Calculations on initially bare cubic TaN(100) with 2.6 N per nm² removed and 2 O put in place of each (simulation cell with a 0.77 nm² cross-section parallel to the surface) with rev-vdW-DF2//r2SCAN+rVV10 (remark: a rebuilt layer, which a real surface needn't reach; r2SCAN+rVV10's magnetism here may be an artefact; the starting surface has a lower form) yield an electronic work function of 4.68 eV and a modification-induced work function change, ΔΦ of 1.16 eV.
Calculations on an N atom (in C8H21N2Si; bonded to 2 C and Si, and to Cu of the surface) of reacted SiH2(NEt2)2 (split into C8H21N2Si (on Cu and O) and H (on Cu)) on bare Cu2O(111) (coverage 0.81 per nm²) with PBEsol ΔSCF on r2SCAN+rVV10 geometries (remark: not checked against measurements; another termination may be more stable; the surface is metastable, as it has a lower form; includes a rearrangement of the slab; other products may be lower) yield a N 1s XPS binding-energy shift relative to N bonded to 2 C and Si in gaseous bis(diethylamino)silane (BDEAS) of 1.23 eV.
Calculations on GaSb (F-43m) with C on 1.56% of the Sb sites (2.7×10²⁰ cm⁻³) (periodic array of neutral dopants, at the undoped r2SCAN+rVV10 lattice, no spin-orbit coupling) with LAK on r2SCAN geometries (remark: the same calculation in HSE06 missed its lab check) yield a blue shift of the absorption edge of 0.194 eV, a hole conductivity effective mass of 0.318 mₑ and a bare plasma frequency ω_p of 1.09 eV.
With optB88-vdW on rev-vdW-DF2 geometries, we obtain for an ordered monolayer of C6H6O (R-OH → RO* + ½ H2, R = phenyl) on unmodified iridium (111) (surface density 3.93 molecules per nm², 2 in each cell) (remark: not checked against measurements; a thicker slab probably binds a little more strongly; a ring has leant over, and binds through its carbons) an energy change per molecule on reaction of the gas with the uncoated surface (negative if energy is released) of -0.90 eV.
With r2SCAN meta-GGA, we obtain for an In atom (bonded to 6 O; 3.57 Å from the defect) at an O vacancy holding two H (charge 0; as two H on metals; the missing O was bonded to 2 In and 2 Ga; nearest metals Ga at 1.8 Å, In at 2.3 Å, Ga at 2.5 Å, In at 2.6 Å and Ga at 3.5 Å) in amorphous In-Ga oxide (In:Ga = 3:1) (remark: not checked against measurements; a learned potential made the glass; with the core hole its sign may differ) an initial-state ΔBE(In 1s) vs. the In mean in the defect-free film of 0.31 eV and an initial-state ΔBE(In 1s) vs. the same atom without the defect of 0.01 eV.
With r2SCAN+rVV10, we obtain for a surface O atom (bonded to 2 H and Ta; donating an H bond to O; 2.1 Å below the adsorbate-free surface's top heavy atom) beside reacted acetic acid (split into C2H3O2 (on Ta) and H (on O)) on am-Ta2O5 with a surface OH concentration of 4.7 per nm² (surface coverage 0.79 nm⁻²) (remark: one small patch, and a learned potential made the glass; the surface is metastable, as it has a lower form; other products may be lower) a smallest bonded O–H distance of 0.97 Å, a longest O-H bond distance of 1.02 Å, an O-Ta bond distance of 2.25 Å and a donated H-bond length (H···O) of 1.51 Å.
With r2SCAN on HSE06 geometries, we obtain for the carbon-vacancy pair (C_B–V_B) in h-boron nitride (space group P6_3/mmc) (at the measured lattice, charge 0, spin 1, about Cs symmetry, nucleus: B with 3 N at 1.39 to 1.47 Å, 3.95 Å from the atom with the most spin) (remark: not fully relaxed; in a test radical the isotropic part was over 25% off the all-electron value) an isotropic hyperfine parameter a for ¹¹B of -9.16 MHz and a dipolar hyperfine coupling T of ¹¹B (A∥ = a_iso + 2T) of 3.24 MHz.
With r2SCAN-D4/SMD//B3LYP-D4, we obtain for the aqueous Si(SiH3)3-H + HF2⁻ reaction (Si-H cleavage, Si cluster model) (1 M etchant, 2 more waters treated explicitly, associative channel) (remark: this method missed its lab check) a Gibbs free energy of association of the separated reactants into the reactant complex at 25 °C of 31.5 kJ mol⁻¹, a relative Gibbs energy of TS1 (Si-F formation, 25 °C, separated reactants taken as zero) of 75.9 kJ mol⁻¹, a relative Gibbs energy of the intermediate adduct (25 °C, separated reactants taken as zero) of 68.5 kJ mol⁻¹ and a ΔG_PC relative to isolated reactants (T = 25 °C) of -26.2 kJ mol⁻¹.
With HSE06 hybrid DFT, we obtain for Mg on Al's site next to a vacancy of N in wurtzite AlN (space group P63mc) (charge +1, spin 1/2, about Cs symmetry, nucleus: Al with 3 N at 1.82 to 1.83 Å, 3.6 Å from the atom with the most spin) a ²⁷Al nuclear quadrupole coupling constant (NQCC) of 28.4 MHz, an asymmetry of the EFG tensor of 0.03, an atomic spin population (Voronoi partitioning) of 0.098 electrons, an integrated s spin density inside the atomic PAW sphere of -0.001 electrons, a local p-channel spin population (PAW-sphere projection) of 0.007 electrons and a d-orbital spin population in the atom's PAW sphere of 0.005 electrons.
Calculations on a single Co adatom on Al(111) with Bi in a quarter of its top layer with r2SCAN+rVV10 (remark: this method missed its lab check on metal adatoms; the adatom is metastable, as it's lower once it enters or rearranges the surface; the adatom is partly embedded, or the surface buckles under it; the added element's arrangement is assumed) yield an E_ads (vs. isolated atom, negative = bound) of -4.063 eV.
Calculations on the first transition state in the aqueous cleavage of the Si-O bond of Si(OSiH3)(OH)F-OSiH3 (a cluster model of SiO2) by H2PO4⁻ (3 further explicit waters, etchant at 1 mol/L, associative path; at this point: Si-O forms) with ωB97M-V/SMD//B3LYP-D4 yield a Wiberg bond index of the Si–O bond to the leaving group of 0.72, an IAO charge on the central Si atom of 1.94 e, an IAO-derived partial atomic charge on the O being displaced of -1.01 e and a WBI(Si–O, forming) of 0.20.
With B3LYP-D4/C-PCM, we obtain for Mo–O bond cleavage in MoO2(OH)-OMoO2OH (a cluster model of MoO3) by H2PO4⁻ in aqueous solution (with 3 extra explicit water molecules and 1 M etchant, route where the new group first attaches to the metal) (remark: this method missed its lab check; the metal has fewer neighbors than in many solids, so may react far more easily than its film; the metal may hold too few waters; ωB97M-V's barriers on metals are below measured ones; forms with a further bridge, which can be much lower, were left out) a G(top) − G(bottom) at 25 °C for the two points that set the ωB97M-V barrier of 42.2 kJ mol⁻¹.
Calculations on cyclo[CH(CH3)CH2CH2CH2CH2]* → cyclo[C(CH3)CH2CH2CH2CH2]* + H* on the Si-terminated ZrSi2(021) surface (axes c < a < b) with rev-vdW-DF2 (remark: this method missed its lab check) yield an E_a from the adsorbed reactant of 1.12 eV and an E_TS − E(gas-phase reactant) of 0.62 eV.
With HSE06 hybrid DFT, we obtain for the nitrogen-copper pair (N_O–Cu_i) in α-aluminum oxide (charge -1, spin 1/2, about C1 symmetry, nucleus: N with 4 Al at 1.86 to 2.01 Å and 1 Cu at 1.93 Å, part of the defect, 3.79 Å from the atom with the most spin) (remark: this charge is never the stable one) a local p-channel spin population (PAW-sphere projection) of 0.004 electrons.
Calculations on the etch step H(g) → H (on the site's neighbour Si), with the surface's Ge-Si parted (the first reaction of H• near the Ge-Si back bond of (*Si)2(*SiCl)GeCl) on Si0.5Ge0.5(100)-(2×1), with one Cl on each dimer atom (near the site: one Si that starts bonded to Si at 2.34, Ge at 2.39, Ge at 2.40 and Ge at 2.40 Å, 1.22 nm² cell) with r2SCAN+rVV10 (remark: one random arrangement of the alloy) yield a ZPE correction to E_ads (before reaction) of 0.03 eV and a ΔE_ZPE for forming the product from the separated reactants of 0.19 eV.
Calculations on an O atom (of a hydroxyl; neighbours Ga at 2.04 Å (which has 5 O), Zn at 2.17 Å (6 O), In at 2.36 Å (5 O); H at 0.972 Å; 0.97 Å from the defect) at interstitial H (charge +1; as a hydroxyl; nearest metals Ga at 2.5 Å, In at 2.5 Å, Ga at 2.8 Å, Zn at 2.9 Å and In at 2.9 Å) in amorphous InGaZnO_x (In/Ga/Zn molar ratio 2/1/3) with LAK with a full core hole on r2SCAN geometries (remark: such values missed their lab check; a learned potential made the glass) yield a change in oxygen K-edge X-ray absorption onset energy from that of the same atom without the defect of 1.79 eV and a shift of the intensity-weighted mean energy of the O K-edge absorption vs. the same atom with the defect absent of 0.75 eV.
With RPBE on r2SCAN geometries, we obtain for Sb migration by the vacancy mechanism in WC (space group P-6m2) (on C's site, paired with a vacancy of C) (remark: not checked against measurements) an impurity–vacancy binding energy (positive if attractive) of 0.25 eV.
Calculations on Si at an Ti site in a-Ru50Ti50 (averaged over sites) with PBEsol on r2SCAN geometries (remark: not checked against measurements; a learned potential made the glass; only 1 site gave a value) yield an E_f of the substitutional defect relative to bulk Si and bulk Ti of -0.67 eV.
With r2SCAN meta-GGA, we obtain for the 12 non-hydroxyl O atoms (those within 4 Å of the defect) at interstitial H (charge -1; as a hydroxyl; nearest metals Zn at 2.2 Å, In at 2.4 Å, In at 2.5 Å, In at 2.7 Å and In at 3.1 Å) in amorphous In-Zn oxide (In:Zn = 5:1) (remark: not checked against measurements; a learned potential made the glass; the structure isn't a minimum in HSE06; it may ionize in a larger cell; metals trap two of the electrons, and in HSE06 such forms are almost never as stable as charge +1; includes a lasting rearrangement of the glass; without the cell's charged background, about 0.2 eV higher per unit of positive charge) an average O 1s XPS binding-energy shift (initial-state approximation, referenced to the same atoms without the defect) of 0.00 eV.
Calculations on substitutional titanium on the cadmium site (Ti_Cd) in Mg3CdTe4 (space group P-43m) (ordered compound, μ_i set to the pure elements) with HSE06 hybrid DFT (remark: a hybrid suits this metal reservoir poorly; not checked against measurements) yield a midgap formation energy of -0.10 eV, an equilibrium charge state for a mid-gap Fermi level of 0.00 e, a defect formation energy at the valence band maximum (q = +2) of -1.22 eV, a defect formation energy at the valence band maximum (q = +1) of -1.17 eV and a defect formation energy at the valence band maximum (q = 0) of -0.10 eV.
Calculations on B on Ga's site next to interstitial Be in wurtzite GaN (space group P63mc) (charge 0, C1 but nearly Cs symmetry, local vibrational mode: the 5th highest of 13, shared by the defect's Be and B) with r2SCAN meta-GGA yield a harm. freq. of 815 cm⁻¹, an ω_harm (defect B: ¹¹B → ¹⁰B) of 822 cm⁻¹ and a mode wavenumber in the harmonic approximation (one N 1.65 Å from the defect's Be labelled as ¹⁵N rather than ¹⁴N) of 809 cm⁻¹.
Calculations on an In atom (bonded to 5 O; 3.66 Å from the defect) at interstitial H (charge +1; as a hydroxyl; nearest metals Ga at 2.4 Å, Zn at 2.4 Å, Ga at 2.9 Å, Zn at 3.0 Å and In at 3.3 Å) in amorphous InGaZnO_x (In/Ga/Zn molar ratio 2/1/2) with LAK on r2SCAN geometries (remark: such values missed their lab check, which had only other elements; a learned potential made the glass) yield a ¹¹⁵In quadrupolar coupling constant C_Q of 124 MHz.
With LC-ωPBE-D3(BJ)/SMD//B3LYP-D4, we obtain for the aqueous oxidation of the Si-Si bond of Si(AsH2)(SiH3)(OH)-SiH3 (a cluster model of silicon with arsenic) by H2O2 (3 additional explicit water molecules, 1 M etchant, stepwise oxidation) (remark: this method missed its lab check) a free-energy difference at 25 °C (first intermediate, an adduct, minus separated reactants) of 88.9 kJ mol⁻¹, a ΔG of the second intermediate vs. separated reactants (adduct, 25 °C) of 81.8 kJ mol⁻¹ and a Gibbs energy of the third transition state relative to the separated reactants (Si-O forms, Si-Si breaks, O-O breaks and 3 H transfers, 25 °C) of 110.7 kJ/mol.
With r2SCAN meta-GGA, we obtain for a Zn atom (neighbours O at 1.91, 2.04 and 2.16 Å; H at 1.65 Å; nearest metal Zn at 2.76 Å; 1.65 Å from the defect) at an O vacancy with one H 2.1 Å away (charge -1; as H on metal; the missing O was bonded to 1 Ga and 2 Zn; the metals nearest to the vacant site are Ga at 1.5 Å, Zn at 1.6 Å, Zn at 1.9 Å, Ga at 3.3 Å and Zn at 3.4 Å) in amorphous InGaZnO_x (In/Ga/Zn molar ratio 1/1/4) (remark: not checked against measurements; a learned potential made the glass; it may ionize in a larger cell; metals trap two of the electrons, and in HSE06 such forms are almost never as stable as charge +1; without the cell's charged background, about 0.2 eV higher per unit of positive charge; with the core hole its sign may differ) an initial-state ΔBE(Zn 1s) vs. the Zn mean in the defect-free film of 0.57 eV and an initial-state ΔBE(Zn 1s) vs. the same atom without the defect of 0.66 eV.
Calculations on Ga on Zn's site next to a vacancy of O in wurtzite ZnO (space group P63mc) (net spin 0 μB at charge +3 and 1 μB at charge +2, in a metastable form at charge +2) with HISS (remark: one charge is never the lowest (negative U); the pair isn't bound at some charges; such values missed their lab check) yield a vertical photoionization energy for electron emission from charge state +2 of 2.33 eV and a vertical emission energy for recombination of a valence band hole with the defect in charge state +2 of 1.13 eV.
With r2SCAN meta-GGA, we obtain for a Ga atom (bonded to 5 O; 3.37 Å from the defect) at an O vacancy (charge 0; the missing O was bonded to 3 Ga; nearest metals Ga at 1.5 Å, Ga at 1.5 Å, Ga at 3.4 Å, Ga at 3.7 Å and Ga at 3.7 Å) in a-InGaO (In:Ga = 1:5) (remark: not checked against measurements; a learned potential made the glass; includes a lasting rearrangement of the glass; with the core hole its sign may differ) an initial-state ΔBE(Ga 1s) vs. the Ga mean in the defect-free film of 0.06 eV and an initial-state ΔBE(Ga 1s) vs. the same atom without the defect of -0.15 eV.
Calculations on a Zn atom (bonded to 4 O; to 5 O without the defect; 2.39 Å from the defect) at an O vacancy holding one H (charge +1; as H on metal; the missing O was bonded to 2 Ga and 2 Zn; nearest metals Ga at 1.8 Å, Ga at 2.1 Å, Zn at 2.4 Å, Zn at 2.4 Å and Zn at 3.5 Å) in amorphous Ga-Zn oxide (Ga:Zn = 1:1) with LAK on r2SCAN geometries (remark: such values missed their lab check; a learned potential made the glass; the sign means little, as η is near 1) yield a zinc-67 quadrupolar coupling C_Q of 14.7 MHz.
Calculations on the reaction Si-C + H2S → Si-SH + H-C of one molecule with one Si-C bond in a-SiOCN containing 11 at.% H (Si40O40N18C10H14 cell) (Si–C scission at a site chosen as representative, 1.88 Å bond, target Si bound to 2 O, 1 N and 1 C, leaving-group C to 2 H and 2 Si at 106°, 106° and 129° to the cleaved bond) with transition-state theory on r2SCAN+rVV10 (remark: not checked against measurements; the glass is a bond-switching model; may be several orders of magnitude too high; no tunnelling or back reaction) yield a base-10 logarithm of the unimolecular rate constant in s⁻¹ for reaction of the pre-reactive complex at 25 °C of -18.9 and a log10 of the reaction rate per bond in s⁻¹ at 25 °C, in equilibrium with the gas at 1 bar of -35.9.
Calculations on decomposition of adsorbed Ru(C2H4)F4 to adsorbed RuF4 and adsorbed C2H4 on Al/Ru-terminated RuAl(110) with rev-vdW-DF2 (remark: this method missed its lab check; only an estimate, as no saddle converged) yield an E_a from the adsorbed reactant of 0.64 eV.
With rev-vdW-DF2, we obtain for the band of the Si-O stretch of O bonded to Hf and Si (mixed with the Hf-O stretch of O bonded to Hf and Si; one mode per cell) at the reacting site before the step Hf-O-H* + HfCl4 → Hf-O-HfCl3* + HCl (earlier: HfCl4 binds at O-H and loses Cl as HCl, then H2O replaces the grafted group's Cl with OH, releasing HCl (three times)) on hydroxylated (101) face of α-cristobalite SiO2 with 4.9 OH nm⁻² present as single silanols (cell covering 1.6 square nanometres) (remark: not checked against measurements) an IR intensity per cell with the field normal to the surface of 470 km/mol.
Calculations on a neutral As atom on N's site in clean InN(10-10) (1.61 nm² cell) with r2SCAN+rVV10 yield an average arsenic–host bond length in the first atomic layer of the surface of 2.60 Å, an average As–host bond length for As in the second atomic layer of 2.55 Å, a mean As–host bond length with As two atomic layers below the topmost layer of 2.54 Å, an average arsenic–host bond distance in the fourth atomic layer of 2.50 Å and a mean bond length ⟨d(As–host)⟩ for As at a site in the 6th atomic layer of 2.50 Å.
Calculations on Ni at the Ir(111)/β-Si3N4(0001) coincidence interface (1.60 nm² of interface per solute atom, surface cell ratio 25:3, relative rotation 30°, residual Si3N4 strain 3.2% / 3.2%) with r2SCAN meta-GGA (remark: not checked against measurements; an idealized interface, with no sites tried inside the Si3N4) yield a solute binding energy at the most stable site relative to a substitutional site in bulk Ir, negative if bound of -0.53 eV.